Calculated properties

| compound | space group | method | remark | magnetic moment [μB/atom] |
|---|---|---|---|---|
| Mn₂BeC | R3̄m, No. 166 | r2SCAN | - | 1.18 |
| Ba2OsC2 | I4/mmm | r2SCAN | the magnetic order is undecided | 0.40 |